DFT results

Within ωB97M-V//ωB97X-D3(BJ), the gas-phase dissociation GaMeCl⁻ → GaCl + CH3⁻ (remark: not checked against measurements) is found to have a dissociation energy at 0 K of 2.66 eV.

Within ωB97M-V/SMD//B3LYP-D4, the aqueous Si–Ge oxidation reaction between H2O2 and the Si(GeH3)2(OH)–GeH3 molecular cluster model of SiGe (1 M etchant, +3 explicit H2O, multi-step oxidation) (remark: this method missed its lab check) is found to have an electronic energy of the reactant complex relative to the separated reactants of -37.7 kJ/mol, an electronic energy of the first transition state relative to the separated reactants (Si-O forms and H transfer) of 20.8 kJ/mol, an electronic energy of the first intermediate relative to the separated reactants (adduct) of 18.7 kJ/mol, an electronic energy of the second transition state relative to the separated reactants (H transfer) of 34.2 kJ/mol, an electronic energy of the second intermediate relative to the separated reactants (adduct) of 16.4 kJ/mol and an electronic energy of the third transition state relative to the separated reactants (Ge-O forms, Si-Ge breaks, O-O breaks and 3 H transfers) of 38.7 kJ/mol.

Within r2SCAN+rVV10, one Kr atom in hydrogenated amorphous silicon nitride (SiN:H) with 20% H (modelled as Si44N62H26) (at one cell's bottleneck, in a ring of 9 Si and 9 N atoms, centred 1.71 Å from the nearest atom of the undisturbed glass, closest contact Kr to H 2.30 Å, at the transition state) (remark: the glass is a bond-switching model) is found to have a harmonic wavenumber of the guest with the glass held still (highest mode) of 190 cm-1 and a harmonic wavenumber of the guest with the glass held still (2nd highest mode) of 140 cm-1.

the gas-phase electron-impact dissociative ionization CHBrI2 + e⁻ → H⁺ + CBrI2 + 2e⁻ was studied in r2SCAN-D4//ωB97X-D3(BJ), where its thermochemical threshold energy at 0 K equals 17.26 eV.

An Al atom (bonded to 2 C, and to O of the surface) of intact adsorbed AlMe3 on dried a-SiO2 with strained, exposed Si atoms and 1.4 free OH groups per nm² (surface concentration Γ = 0.69 nm⁻²) was studied in r2SCAN ΔSCF on r2SCAN+rVV10 geometries (remark: not checked against measurements; one small patch, and a learned potential made the glass; the surface is metastable, as it has a lower form; partly dissociated, with a bond stretched by over 18%; at best metastable, as a reacted form is lower), where its core-level Al 2p3/2 binding-energy shift (relative to Al bonded to 3 C in gaseous AlMe3) equals 0.91 eV, its initial-state part of the Al 2p3/2 shift (relative to Al bonded to 3 C in gaseous AlMe3) equals 1.68 eV and its final-state (screening) part of the Al 2p3/2 shift (relative to Al bonded to 3 C in gaseous AlMe3) equals -0.77 eV.

Within rev-vdW-DF2, Ge in place of one Si atom in the top plane of the Si-terminated hexagonal MoSi2(10-11) surface (remark: this method missed its lab check on pure metals) is found to have a substitution energy (Ge taken from solid Ge, Si returned to solid Si) of -0.23 eV and a segregation energy (from the like site 4.5 Å deep, negative if this site is favored) of -0.86 eV.

Within HSE06 on r2SCAN geometries, an In atom (neighbours O at 2.00, 2.01, 2.20, 2.21 and 2.39 Å; nearest metal Zn at 3.08 Å; 3.88 Å from the defect) at an O vacancy (charge +2; the missing O was bonded to 2 Ga and 1 Zn; nearest metals Ga at 1.9 Å, Ga at 2.0 Å, Zn at 2.7 Å, Zn at 2.8 Å and Zn at 3.2 Å) in a-InGaZnO4 (cooling rate 3 K/ps) (remark: such values missed their lab check, which had only other elements; a learned potential made the glass) is found to have a quadrupole coupling C_Q of ¹¹⁵In of -502 MHz and a field-gradient asymmetry η of 0.17.

Within r2SCAN-D4//ωB97X-D3(BJ), gaseous MoOFCl (name: chlorofluorooxomolybdenum) (remark: the singlet is spin-contaminated, so the true gap is probably about twice this) is found to have an electronic energy of the singlet relative to the triplet of 0.19 eV.

H2O2(ad) → 2 OH(ad) on Rh(111) (CH3C precoverage: 6.0 nm⁻²) (A = 1.01 nm²) was studied in r2SCAN+rVV10//rev-vdW-DF2 (remark: the same calculation in rev-vdW-DF2 missed its lab check on clean surfaces' barriers; the slab's lower magnetic state isn't used; the clean surface's value is doubtful), where its energy of the transition state less that on the clean surface, both relative to the gas equals 0.09 eV.

adsorbed Al(N(CH3)2)Br2 on the Al-terminated (110) facet of Al3Ta was studied in detailed balance with unit sticking on r2SCAN+rVV10//rev-vdW-DF2 (remark: the same calculation in rev-vdW-DF2 missed its lab check on binding energies), where its log10 of the desorption rate constant in s⁻¹ (200 °C) equals -12.5, its log10 of the desorption rate constant in s⁻¹ (300 °C) equals -7.1 and its log10 of the desorption rate constant in s⁻¹ (400 °C) equals -3.4.

Within scalar-relativistic r2SCAN, the Ge + Re system (two neutral atoms in free space) (lowest state found, φ defined by V(r) = (Z_1Z_2e²/4πε_0r)φ(r)) (remark: not checked against measurements; lacks spin-orbit coupling, which matters here) is found to have a screening function (1 Å apart) of 0.00518, a screening function (1.1 Å apart) of 0.00359, a screening function (1.2 Å apart) of 0.00250, a screening function (1.3 Å apart) of 0.00172, a screening function (1.4 Å apart) of 0.00115 and a screening function (1.5 Å apart) of 0.000747.

a free-standing (001) film of 6 cation layers cut from θ (C2/m) Al2O3 (indexed on a 11.8 × 2.9 × 5.6 Å cell, bare) was studied in r2SCAN+rVV10 (remark: not checked against measurements; it may have no barrier to the lower form; only metastable; the k-mesh can miss a band edge), where its electron affinity (from the bulk band edge, mean of both faces) equals 2.59 eV.

Within transition-state theory on rev-vdW-DF2//r2SCAN+rVV10, H2 adsorbed on a full inhibitor layer of CF3COOH (bound by CF3COOH + NH2* → C2O2F3* + NH3; 3.4 per nm²) on amorphous Si3N4 with 4.3 NH2 and 4.3 NH per nm² (1.16 nm² cell) (remark: r2SCAN+rVV10 missed its lab check on layers' densities and losses; one patch of a glass that a learned potential made; the slab has a lower form) is found to have a Arrhenius activation energy of molecular desorption (250 °C) of 0.03 eV, a log10 of the rate constant of molecular desorption in s⁻¹ (150 °C) of 12.3, a log10 of the rate constant of molecular desorption in s⁻¹ (250 °C) of 12.4, a log10 of the rate constant of molecular desorption in s⁻¹ (350 °C) of 12.4 and a log10 of the rate constant of molecular desorption in s⁻¹ (450 °C) of 12.4.

An O atom (bonded to 4 In at 2.09 to 2.28 Å) in In2O3 (amorphous) (melt-quench model no. 1, without defects) was studied in HSE06 on r2SCAN geometries (remark: such values missed their lab check; a learned potential made the glass), where its quadrupole coupling C_Q of ¹⁷O equals 2.52 MHz.

tetragonal Sr5Sn3 (#140) (at the r2SCAN equilibrium geometry) was studied in HSE06 hybrid DFT (remark: the structure isn't fully relaxed; its Fermi surface is small, so slight doping could change this greatly), where its product ρλ of resistivity and mean free path (constant mean free path, along a) equals 744 ×10⁻¹⁶ Ω m², its product ρλ of resistivity and mean free path (constant mean free path, along c) equals 543 ×10⁻¹⁶ Ω m² and its product ρλ of resistivity and mean free path (constant mean free path, from the conductivity's mean over directions) equals 663 ×10⁻¹⁶ Ω m².

Within LAK on r2SCAN geometries, an H atom (of a hydroxyl; nearest O at 0.977 and 2.03 Å; its O has Zn at 2.09 Å (which has 4 O), In at 2.16 Å (6 O), Zn at 2.18 Å (6 O)) at interstitial H (charge +1; as a hydroxyl; nearest metals Zn at 2.4 Å, Zn at 2.6 Å, In at 2.7 Å, In at 2.7 Å and In at 2.8 Å) in amorphous In-Ga-Zn oxide (In:Ga:Zn = 2:2:1) (remark: such values missed their lab check, which had only other elements; a learned potential made the glass) is found to have a quadrupole coupling C_Q of ²H of 0.261 MHz and a field-gradient asymmetry η of 0.03.

the gas-phase reaction Si(CH3)3(N(CH3)2) + cyclo[NHSiH2NHSiH2] → Si(CH3)3(NHSiH2NHSiH2N(CH3)2) (second reactant: a molecular model of a silazane ring of two Si; surface modeled: silicon nitride) was studied in ωB97X-D3(BJ), where its Si-N distance (reacting bond in the first reactant) equals 1.74 Å, its Si-N Mayer bond order (reacting bond in the first reactant) equals 1.07 and its Hirshfeld charge on the Si in the first reactant equals 0.41 e.

Within PBE0-D3(BJ), gaseous Ru(dmpd)2 (dmpd: 2,4-dimethylpentadienyl) is found to have a shortest Ru-C distance (centre to ligand) of 2.162 Å, a longest Ru-C distance (centre to ligand) of 2.205 Å, an intrinsic atomic orbital charge on the central Ru of 0.73 e and a Bader charge on the central Ru of 0.74 e.

the Zn–Zn pair (neutral atoms, isolated) (spin treatment: unrestricted, state: lowest found) was studied in scalar-relativistic r2SCAN, where its expectation value of S² (0.25 Å apart) equals 2.00, its expectation value of S² (0.3 Å apart) equals 2.00, its expectation value of S² (0.35 Å apart) equals 2.00, its expectation value of S² (0.4 Å apart) equals 2.00, its expectation value of S² (0.45 Å apart) equals 2.00 and its expectation value of S² (0.5 Å apart) equals 2.01.

A vacancy of O next to a vacancy of Sn in rutile SnO2 (P42/mnm) (in its lowest form at each charge) was studied in DD-r2SCAN (remark: not checked against measurements), where its relaxation volume (charge -1, Fermi level at the valence band top) equals 5.9 Å³ and its relaxation volume (charge -1, Fermi level at the conduction band bottom) equals -2.7 Å³.

the loss of one F atom from adsorbed SiF3 to the Ni/Si-terminated NiSi(111) surface, leaving SiF2* and F* was studied in harmonic transition-state theory on r2SCAN+rVV10//rev-vdW-DF2 (remark: the same calculation in rev-vdW-DF2 missed its lab check on barriers), where its log10 of the forward rate constant in s⁻¹ (200 °C) equals 6.0, its log10 of the forward rate constant in s⁻¹ (300 °C) equals 7.2, its log10 of the forward rate constant in s⁻¹ (400 °C) equals 7.9 and its log10 of the backward rate constant in s⁻¹ (300 °C, per site at unit coverages) equals 4.3.

Within B2GP-PLYP-D3(BJ)//ωB97X-D3(BJ), the gas-phase dissociative electron attachment e⁻ + BH2(NEt2) → BH2⁻ + NEt2 (remark: not checked against measurements; a ground state's spin is unsure) is found to have a thermochemical threshold energy at 0 K of 5.40 eV.

Within PBEsol + Landauer transport, sulfur at a Σ7 (321)[-111] symmetrical tilt grain boundary in body-centered cubic molybdenum (interstitial solute, N/A = 5.38 nm⁻²) (remark: the same calculation in r2SCAN missed its lab check on pure metals' clean boundaries; may not be converged) is found to have a specific resistance added to the clean boundary's of 0.274 fΩ m², a specific resistance of 1.01 fΩ m², a mean electron reflection probability of 55.5 % and a Landauer conductance per area of 0.5483 ×10¹⁵ S/m².

Within PBE0-D3(BJ), gaseous SbMe2(hmds) (hmds: bis(trimethylsilyl)amido) is found to have a dipole moment of 0.76 D, a HOMO energy of -6.45 eV, a computed HOMO-LUMO gap of 6.15 eV, a zero-point energy of 792.7 kJ/mol, a standard entropy at 298 K of 632 J/(mol K) and a harmonic wavenumber of the strongest infrared band of 949 cm-1.